Simulation summary

CoPt2Ni (Pmm2, orthorhombic), (110) slab, 8.6 Å film by HSEsol (remark: doubtful: it includes the strain energy of another functional's geometry) => surface energy 1.71 J/m²